DFT results

formula, space group, theory, result
LuGaO₃, "P6₃/mmc, #194", r2SCAN meta-GGA, electronic permittivity by r2SCAN 3.95
AgScS₂, "P3m1, #156", r2SCAN meta-GGA, volume 21.4 Å³/atom